DFT-r2SCAN gives Hf₂MnCo₆ (Fmmm) a net spin moment of 1.24 μB per atom.

DFT-r2SCAN gives La2MnRh3As4 (P-4m2) a net spin moment of 0.00 μB per atom.

DFT-r2SCAN predicts that YSc₂ (C2/m) has a net spin moment of 0.00 μB per atom.

DFT-r2SCAN predicts that Zn₂PdF₆ (P3̄1m) has a net spin moment of 0.00 μB per atom.

r²SCAN+U gives CoCrRuO6 (P42nm) a net spin moment of 0.33 μB per atom.

DFT-r2SCAN gives Fe₃Ni₄ (Immm) a net spin moment of 1.64 μB per atom.

DFT-r2SCAN predicts that MnPt₃Cu (Cmcm) has a net spin moment of 0.00 μB per atom.

DFT-r2SCAN gives Gd₂W₃O₁₂ (Pbcn) a net spin moment of 0.00 μB per atom.

r²SCAN+U predicts that tetragonal spinel Mn₂FeO₄ has a net spin moment of 0.57 μB per atom. In experiments on Mn2FeO4 (spinel), the saturation moment per atom is 0.221 μB.

DFT-r2SCAN gives Fe₅B₂As (I4/mcm) a net spin moment of 0.00 μB per atom.

DFT-r2SCAN predicts that Ti₅MoMn₆ (Immm) has a net spin moment of 0.26 μB per atom.

DFT-r2SCAN gives Rb₄YNp₃O₁₂ (Im3̄m) a net spin moment of 0.10 μB per atom.